First-principles data

Formula	Symmetry	Functional	Mean distance from V to its 4 nearest neighbours [Å]
V$_2$GaCrO$_8$	C2/m, monoclinic	DFT-HSE06	1.708